Computed values

* amorphous In-Ga-Zn oxide (In:Ga:Zn = 4:2:3), O atom (bonded to 2 In and 1 Ga; 3.35 Å from the defect) at interstitial H (charge -1; as H on metal; nearest metals Ga at 1.6 Å, Zn at 2.0 Å, In at 2.7 Å, Zn at 3.0 Å and Zn at 3.3 Å): r²SCAN (remark: not checked against measurements; a learned potential made the glass; usually not the lowest form at this charge; without the cell's charged background, about 0.2 eV higher per unit of positive charge; with the core hole its sign may differ) initial-state O 1s binding-energy shift (relative to its element's mean in the defect-free film) -0.26 eV, initial-state O 1s binding-energy shift (relative to the same atom without the defect) 0.03 eV
* fluorinated wurtzite ZnO(10-10), with 11.9 F per nm², top Zn atom (originally bonded to 4 F and 1 O) carrying 1 SCH3 (the surface has 1 F fewer), 1.34 nm² cell: r²SCAN+rVV10 (remark: the surface is metastable, as it has a lower form) Bader charge of the Zn atom 1.27 e, total Bader charge of the ligands -0.32 e, outward displacement of the Zn atom 0.08 Å, length of the Zn atom's shortest bond to the surface 1.97 Å, number of the Zn atom's remaining bonds to the surface 3
* loss of Br⁻ from SiHBr2I on gas-phase electron attachment to leave neutral SiHBrI: ωB97M-V//ωB97X-D3(BJ) (remark: not checked against measurements) thermochemical threshold energy at 0 K 0.57 eV
* gaseous BCl(NH2)⁻, singlet, anion of: amidochloroboron: ωB97X-D3(BJ) zero-point energy 0.784 eV, lowest harmonic wavenumber 350 cm-1, highest harmonic wavenumber 3706 cm-1
* beta-Ga2O3 (#12), carbon at an interstitial site, net magnetization 1 μB (q = +3), 0 μB (q = +2), metastable geometry for q = +3: HSE (remark: one charge is never the lowest (negative U); the carrier changes its orbital on the way; one vibration describes it poorly; the host also self-traps holes; such barriers missed their lab check, and real ones can be far lower) classical capture barrier from the configuration-coordinate curves (hole capture at charge +2) 0.19 eV, Marcus capture barrier (hole capture at charge +2) 0.14 eV
* rutile TiO2 with 1 Mg for Ti and 1 O vacancy in 8 formula units, lowest arrangement found, (101) film clamped to the lattice of MoO2, space group P1, the ideal rutile cell's axes, single domain at 0 K and fixed strain: GGA-PBEsol (remark: the same calculation in r2SCAN+rVV10 missed its lab check; for one orientation of the dopants; the cell is polar, so this may be a frozen ferroelectric's response; r2SCAN+rVV10 missed a lab check of how strain shifts anatase's soft mode; undoped rutile TiO2 comes out much too soft) polarization induced by 1 MV/cm (normal to the film, in the softer sense) 12.21 μC/cm², energy density stored at 1 MV/cm (normal to the film, in the softer sense) 6.39 J/cm³
* *CHCHCHCHCH → *CHCHCHCCH + *H on NbSi2(10-12) (Si-terminated): optB88-vdW//rev-vdW-DF2 (remark: not checked against measurements) reaction energy (each species adsorbed separately) -0.50 eV
* the reaction Ir(CH2CHCH2)(CH2CCH2)* → Ir(CH2CHCH2)* + CH2CCH2* on Si-terminated IrSi(011) (axes b < a < c): harmonic transition-state theory on optB88-vdW//rev-vdW-DF2 (remark: the same calculation in rev-vdW-DF2 missed its lab check on barriers) log10 of the forward rate constant in s⁻¹ (200 °C) 4.7, log10 of the forward rate constant in s⁻¹ (300 °C) 6.1, log10 of the forward rate constant in s⁻¹ (400 °C) 7.2, log10 of the backward rate constant in s⁻¹ (300 °C, per site at unit coverages) 8.3